First-principles data

According to LAK, TiPdGe [P-62m] (r²SCAN geometry) has a ballistic-limit conductance per cross-sectional area, current crossing the (0001) plane of 0.154 ×10¹⁵ S/m², a ballistic-limit conductance per cross-sectional area, current crossing the (10-10) plane of 0.119 ×10¹⁵ S/m², a ballistic-limit conductance per cross-sectional area, current crossing the (11-20) plane of 0.122 ×10¹⁵ S/m² and a ballistic-limit conductance per cross-sectional area, current crossing the (10-11) plane of 0.149 ×10¹⁵ S/m². At the GGA-PBEsol level, YNiGa4 [Cmcm] (geometry optimized at the r²SCAN level, axis convention a < c < b) shows a ballistic-limit conductance per cross-sectional area, current crossing the (001) plane of 0.518 ×10¹⁵ S/m², a ballistic-limit conductance per cross-sectional area, current crossing the (100) plane of 0.535 ×10¹⁵ S/m², a ballistic-limit conductance per cross-sectional area, current crossing the (010) plane of 0.371 ×10¹⁵ S/m², a ballistic-limit conductance per cross-sectional area, current crossing the (110) plane of 0.524 ×10¹⁵ S/m², a ballistic-limit conductance per cross-sectional area, current crossing the (101) plane of 0.523 ×10¹⁵ S/m² and a ballistic-limit conductance per cross-sectional area, current crossing the (011) plane of 0.492 ×10¹⁵ S/m². At the r2SCAN with spin–orbit coupling level, CaNiGe2 [Cmcm] (at the r2SCAN equilibrium geometry, lattice constants ordered c < a < b) shows a ballistic-limit conductance per cross-sectional area, current crossing the (001) plane of 0.651 ×10¹⁵ S/m², a ballistic-limit conductance per cross-sectional area, current crossing the (100) plane of 0.541 ×10¹⁵ S/m², a ballistic-limit conductance per cross-sectional area, current crossing the (010) plane of 0.420 ×10¹⁵ S/m², a ballistic-limit conductance per cross-sectional area, current crossing the (110) plane of 0.541 ×10¹⁵ S/m², a ballistic-limit conductance per cross-sectional area, current crossing the (101) plane of 0.598 ×10¹⁵ S/m² and a ballistic-limit conductance per cross-sectional area, current crossing the (011) plane of 0.641 ×10¹⁵ S/m². According to r²SCAN, rock-salt LuS [Fm-3m] (remark: not checked against measurements) has a ballistic-limit conductance per cross-sectional area, current crossing the (001) plane of 0.741 ×10¹⁵ S/m², a ballistic-limit conductance per cross-sectional area, current crossing the (110) plane of 0.815 ×10¹⁵ S/m², a ballistic-limit conductance per cross-sectional area, current crossing the (111) plane of 0.843 ×10¹⁵ S/m² and an orientation-averaged ballistic conductance per unit area of 0.803 ×10¹⁵ S/m². According to LAK, ZrPtGe [Pnma] (r2SCAN-optimized geometry with lattice parameters b < a < c) (remark: its Fermi surface is small, so slight doping could change this greatly) has a ballistic-limit conductance per cross-sectional area, current crossing the (001) plane of 0.0388 ×10¹⁵ S/m², a ballistic-limit conductance per cross-sectional area, current crossing the (100) plane of 0.0350 ×10¹⁵ S/m², a ballistic-limit conductance per cross-sectional area, current crossing the (010) plane of 0.0517 ×10¹⁵ S/m², a ballistic-limit conductance per cross-sectional area, current crossing the (110) plane of 0.0489 ×10¹⁵ S/m², a ballistic-limit conductance per cross-sectional area, current crossing the (101) plane of 0.0378 ×10¹⁵ S/m² and a ballistic-limit conductance per cross-sectional area, current crossing the (011) plane of 0.0493 ×10¹⁵ S/m². According to HSE, CrB-type ZrAl [Cmcm] (remark: not checked against measurements) has a ballistic-limit conductance per cross-sectional area, current crossing the (001) plane of 0.399 ×10¹⁵ S/m², a ballistic-limit conductance per cross-sectional area, current crossing the (100) plane of 0.808 ×10¹⁵ S/m², a ballistic-limit conductance per cross-sectional area, current crossing the (010) plane of 0.386 ×10¹⁵ S/m², a ballistic-limit conductance per cross-sectional area, current crossing the (110) plane of 0.784 ×10¹⁵ S/m², a ballistic-limit conductance per cross-sectional area, current crossing the (101) plane of 0.708 ×10¹⁵ S/m² and a ballistic-limit conductance per cross-sectional area, current crossing the (011) plane of 0.399 ×10¹⁵ S/m². According to TASK, HfNi2Si2 [I4/mmm] (remark: not checked against measurements) has a ballistic-limit conductance per cross-sectional area, current crossing the (001) plane of 0.914 ×10¹⁵ S/m², a ballistic-limit conductance per cross-sectional area, current crossing the (100) plane of 0.682 ×10¹⁵ S/m², a ballistic-limit conductance per cross-sectional area, current crossing the (110) plane of 0.650 ×10¹⁵ S/m², a ballistic-limit conductance per cross-sectional area, current crossing the (101) plane of 0.732 ×10¹⁵ S/m², a ballistic-limit conductance per cross-sectional area, current crossing the (111) plane of 0.664 ×10¹⁵ S/m² and an orientation-averaged ballistic conductance per unit area of 0.765 ×10¹⁵ S/m². At the r2SCAN with spin–orbit coupling level, CaSn3 [Pm-3m] (r²SCAN geometry) (remark: the lattice has imaginary phonons at 295 K in one or more functionals) shows a ballistic-limit conductance per cross-sectional area, current crossing the (001) plane of 0.347 ×10¹⁵ S/m², a ballistic-limit conductance per cross-sectional area, current crossing the (110) plane of 0.355 ×10¹⁵ S/m² and a ballistic-limit conductance per cross-sectional area, current crossing the (111) plane of 0.354 ×10¹⁵ S/m². At the LAK level, Sr2Pb3 [P4/mbm] (r²SCAN geometry) shows a ballistic-limit conductance per cross-sectional area, current crossing the (001) plane of 0.273 ×10¹⁵ S/m², a ballistic-limit conductance per cross-sectional area, current crossing the (100) plane of 0.345 ×10¹⁵ S/m², a ballistic-limit conductance per cross-sectional area, current crossing the (110) plane of 0.325 ×10¹⁵ S/m², a ballistic-limit conductance per cross-sectional area, current crossing the (101) plane of 0.350 ×10¹⁵ S/m² and a ballistic-limit conductance per cross-sectional area, current crossing the (111) plane of 0.358 ×10¹⁵ S/m². At the r²SCAN level, LaGaBi2 [P6/mmm] (r²SCAN geometry) (remark: without dispersion, so weakly bound layers or chains may lie too far apart) shows a ballistic-limit conductance per cross-sectional area, current crossing the (0001) plane of 0.329 ×10¹⁵ S/m², a ballistic-limit conductance per cross-sectional area, current crossing the (10-10) plane of 0.174 ×10¹⁵ S/m², a ballistic-limit conductance per cross-sectional area, current crossing the (11-20) plane of 0.173 ×10¹⁵ S/m² and a ballistic-limit conductance per cross-sectional area, current crossing the (10-11) plane of 0.313 ×10¹⁵ S/m². According to HSE, SrAg2Si2 [I4/mmm] (r²SCAN geometry) has a ballistic-limit conductance per cross-sectional area, current crossing the (001) plane of 0.534 ×10¹⁵ S/m², a ballistic-limit conductance per cross-sectional area, current crossing the (100) plane of 0.451 ×10¹⁵ S/m², a ballistic-limit conductance per cross-sectional area, current crossing the (110) plane of 0.450 ×10¹⁵ S/m², a ballistic-limit conductance per cross-sectional area, current crossing the (101) plane of 0.466 ×10¹⁵ S/m² and a ballistic-limit conductance per cross-sectional area, current crossing the (111) plane of 0.455 ×10¹⁵ S/m². At the LAK level, LaNi5P3 [Cmcm] (geometry optimized at the r²SCAN level, axis convention a < c < b) shows a ballistic-limit conductance per cross-sectional area, current crossing the (111) plane of 0.458 ×10¹⁵ S/m². At the RPBE level, Al3Ni [Pnma] (remark: not checked against measurements) shows a ballistic-limit conductance per cross-sectional area, current crossing the (111) plane of 0.492 ×10¹⁵ S/m² and an orientation-averaged ballistic conductance per unit area of 0.496 ×10¹⁵ S/m². At the LAK level, Li2PdAl [F-43m] (remark: not checked against measurements) shows a ballistic-limit conductance per cross-sectional area, current crossing the (001) plane of 0.940 ×10¹⁵ S/m², a ballistic-limit conductance per cross-sectional area, current crossing the (110) plane of 0.893 ×10¹⁵ S/m², a ballistic-limit conductance per cross-sectional area, current crossing the (111) plane of 0.912 ×10¹⁵ S/m² and an orientation-averaged ballistic conductance per unit area of 0.914 ×10¹⁵ S/m². At the GGA-PBEsol level, AuCd-type MoPt (r2SCAN-optimized geometry with lattice parameters b < a < c) shows a ballistic-limit conductance per cross-sectional area, current crossing the (001) plane of 0.506 ×10¹⁵ S/m², a ballistic-limit conductance per cross-sectional area, current crossing the (100) plane of 0.806 ×10¹⁵ S/m², a ballistic-limit conductance per cross-sectional area, current crossing the (010) plane of 0.865 ×10¹⁵ S/m², a ballistic-limit conductance per cross-sectional area, current crossing the (110) plane of 0.926 ×10¹⁵ S/m², a ballistic-limit conductance per cross-sectional area, current crossing the (101) plane of 0.724 ×10¹⁵ S/m² and a ballistic-limit conductance per cross-sectional area, current crossing the (011) plane of 0.836 ×10¹⁵ S/m². According to r2SCAN with spin–orbit coupling, PdAsSe [P213] (r2SCAN structure) has a ballistic-limit conductance per cross-sectional area, current crossing the (001) plane of 0.418 ×10¹⁵ S/m², a ballistic-limit conductance per cross-sectional area, current crossing the (110) plane of 0.418 ×10¹⁵ S/m² and a ballistic-limit conductance per cross-sectional area, current crossing the (111) plane of 0.432 ×10¹⁵ S/m². At the HSE level, Rb2LaNb2O7 [Cmcm] (r2SCAN structure, axes c < b < a) shows a ballistic-limit conductance per cross-sectional area, current crossing the (111) plane of 0.188 ×10¹⁵ S/m². At the LAK level, BaPdAs2 [Cmcm] (r2SCAN structure, axes c < a < b) shows a ballistic-limit conductance per cross-sectional area, current crossing the (111) plane of 0.383 ×10¹⁵ S/m². According to r2SCAN with spin–orbit coupling, Mo2Ni6P3 [Pmmn] (r2SCAN structure, axes a < c < b) has a ballistic-limit conductance per cross-sectional area, current crossing the (001) plane of 0.306 ×10¹⁵ S/m², a ballistic-limit conductance per cross-sectional area, current crossing the (100) plane of 0.385 ×10¹⁵ S/m², a ballistic-limit conductance per cross-sectional area, current crossing the (010) plane of 0.264 ×10¹⁵ S/m², a ballistic-limit conductance per cross-sectional area, current crossing the (110) plane of 0.379 ×10¹⁵ S/m², a ballistic-limit conductance per cross-sectional area, current crossing the (101) plane of 0.373 ×10¹⁵ S/m² and a ballistic-limit conductance per cross-sectional area, current crossing the (011) plane of 0.304 ×10¹⁵ S/m². According to r²SCAN, Ti3Pd5 [P4/mmm] (r²SCAN geometry) (remark: the lattice has imaginary phonons at 295 K in one or more functionals) has a ballistic-limit conductance per cross-sectional area, current crossing the (001) plane of 0.320 ×10¹⁵ S/m², a ballistic-limit conductance per cross-sectional area, current crossing the (100) plane of 0.612 ×10¹⁵ S/m², a ballistic-limit conductance per cross-sectional area, current crossing the (110) plane of 0.616 ×10¹⁵ S/m², a ballistic-limit conductance per cross-sectional area, current crossing the (101) plane of 0.594 ×10¹⁵ S/m² and a ballistic-limit conductance per cross-sectional area, current crossing the (111) plane of 0.608 ×10¹⁵ S/m². At the LAK level, L21 Ni2TaAl (remark: not checked against measurements; the lattice has imaginary phonons at 295 K in one or more functionals) shows a ballistic-limit conductance per cross-sectional area, current crossing the (001) plane of 0.581 ×10¹⁵ S/m², a ballistic-limit conductance per cross-sectional area, current crossing the (110) plane of 0.614 ×10¹⁵ S/m², a ballistic-limit conductance per cross-sectional area, current crossing the (111) plane of 0.646 ×10¹⁵ S/m² and an orientation-averaged ballistic conductance per unit area of 0.619 ×10¹⁵ S/m². At the r²SCAN level, NiPdAs [P-62m] (r²SCAN geometry) shows a ballistic-limit conductance per cross-sectional area, current crossing the (0001) plane of 0.633 ×10¹⁵ S/m², a ballistic-limit conductance per cross-sectional area, current crossing the (10-10) plane of 0.567 ×10¹⁵ S/m², a ballistic-limit conductance per cross-sectional area, current crossing the (11-20) plane of 0.589 ×10¹⁵ S/m² and a ballistic-limit conductance per cross-sectional area, current crossing the (10-11) plane of 0.603 ×10¹⁵ S/m². According to r2SCAN with spin–orbit coupling, TaNiAs [Pnma] (r2SCAN-optimized geometry with lattice parameters b < a < c) has a ballistic-limit conductance per cross-sectional area, current crossing the (001) plane of 0.0862 ×10¹⁵ S/m², a ballistic-limit conductance per cross-sectional area, current crossing the (100) plane of 0.0948 ×10¹⁵ S/m², a ballistic-limit conductance per cross-sectional area, current crossing the (010) plane of 0.0894 ×10¹⁵ S/m², a ballistic-limit conductance per cross-sectional area, current crossing the (110) plane of 0.0916 ×10¹⁵ S/m², a ballistic-limit conductance per cross-sectional area, current crossing the (101) plane of 0.0946 ×10¹⁵ S/m² and a ballistic-limit conductance per cross-sectional area, current crossing the (011) plane of 0.0894 ×10¹⁵ S/m². At the r2SCAN with spin–orbit coupling level, β-ZrNiH [Cmcm] (geometry optimized at the r²SCAN level, axis convention a < c < b) shows a ballistic-limit conductance per cross-sectional area, current crossing the (001) plane of 0.759 ×10¹⁵ S/m², a ballistic-limit conductance per cross-sectional area, current crossing the (100) plane of 0.903 ×10¹⁵ S/m², a ballistic-limit conductance per cross-sectional area, current crossing the (010) plane of 0.358 ×10¹⁵ S/m², a ballistic-limit conductance per cross-sectional area, current crossing the (110) plane of 0.866 ×10¹⁵ S/m², a ballistic-limit conductance per cross-sectional area, current crossing the (101) plane of 0.846 ×10¹⁵ S/m² and a ballistic-limit conductance per cross-sectional area, current crossing the (011) plane of 0.723 ×10¹⁵ S/m². According to HSE, Sc4Ir7Ge6 [Im-3m] (r²SCAN geometry) has a ballistic-limit conductance per cross-sectional area, current crossing the (001) plane of 0.274 ×10¹⁵ S/m², a ballistic-limit conductance per cross-sectional area, current crossing the (110) plane of 0.292 ×10¹⁵ S/m² and a ballistic-limit conductance per cross-sectional area, current crossing the (111) plane of 0.296 ×10¹⁵ S/m². According to LAK, CaAg2 [Imma] (r2SCAN-optimized geometry with lattice parameters a < b < c) has a ballistic-limit conductance per cross-sectional area, current crossing the (111) plane of 0.531 ×10¹⁵ S/m². At the GGA-PBEsol level, Au3Cd5 [I4/mcm] (r²SCAN geometry) shows a ballistic-limit conductance per cross-sectional area, current crossing the (001) plane of 0.359 ×10¹⁵ S/m², a ballistic-limit conductance per cross-sectional area, current crossing the (100) plane of 0.336 ×10¹⁵ S/m², a ballistic-limit conductance per cross-sectional area, current crossing the (110) plane of 0.308 ×10¹⁵ S/m², a ballistic-limit conductance per cross-sectional area, current crossing the (101) plane of 0.343 ×10¹⁵ S/m² and a ballistic-limit conductance per cross-sectional area, current crossing the (111) plane of 0.343 ×10¹⁵ S/m². At the TASK level, L12 Al3Lu (remark: not checked against measurements) shows a ballistic-limit conductance per cross-sectional area, current crossing the (001) plane of 0.555 ×10¹⁵ S/m², a ballistic-limit conductance per cross-sectional area, current crossing the (110) plane of 0.548 ×10¹⁵ S/m², a ballistic-limit conductance per cross-sectional area, current crossing the (111) plane of 0.521 ×10¹⁵ S/m² and an orientation-averaged ballistic conductance per unit area of 0.545 ×10¹⁵ S/m². At the r2SCAN with spin–orbit coupling level, Pt3In7 [Im-3m] (r2SCAN structure) shows a ballistic-limit conductance per cross-sectional area, current crossing the (001) plane of 0.356 ×10¹⁵ S/m², a ballistic-limit conductance per cross-sectional area, current crossing the (110) plane of 0.336 ×10¹⁵ S/m² and a ballistic-limit conductance per cross-sectional area, current crossing the (111) plane of 0.338 ×10¹⁵ S/m². At the GGA-PBEsol level, NiAs-type NbS [P63/mmc] (r²SCAN geometry) (remark: the lattice has imaginary phonons at 295 K in one or more functionals) shows a ballistic-limit conductance per cross-sectional area, current crossing the (0001) plane of 0.940 ×10¹⁵ S/m², a ballistic-limit conductance per cross-sectional area, current crossing the (10-10) plane of 0.956 ×10¹⁵ S/m², a ballistic-limit conductance per cross-sectional area, current crossing the (11-20) plane of 0.949 ×10¹⁵ S/m² and a ballistic-limit conductance per cross-sectional area, current crossing the (10-11) plane of 0.956 ×10¹⁵ S/m². According to r²SCAN, SrSn4 [Cmcm] (geometry optimized at the r²SCAN level, axis convention a < c < b) has a ballistic-limit conductance per cross-sectional area, current crossing the (001) plane of 0.472 ×10¹⁵ S/m², a ballistic-limit conductance per cross-sectional area, current crossing the (100) plane of 0.589 ×10¹⁵ S/m², a ballistic-limit conductance per cross-sectional area, current crossing the (010) plane of 0.477 ×10¹⁵ S/m², a ballistic-limit conductance per cross-sectional area, current crossing the (110) plane of 0.579 ×10¹⁵ S/m², a ballistic-limit conductance per cross-sectional area, current crossing the (101) plane of 0.558 ×10¹⁵ S/m² and a ballistic-limit conductance per cross-sectional area, current crossing the (011) plane of 0.466 ×10¹⁵ S/m². At the HSE level, LiNi2Sn [Fm-3m] (r2SCAN structure) (remark: the lattice has imaginary phonons at 295 K in one or more functionals) shows a ballistic-limit conductance per cross-sectional area, current crossing the (001) plane of 1.00 ×10¹⁵ S/m², a ballistic-limit conductance per cross-sectional area, current crossing the (110) plane of 1.01 ×10¹⁵ S/m² and a ballistic-limit conductance per cross-sectional area, current crossing the (111) plane of 1.05 ×10¹⁵ S/m².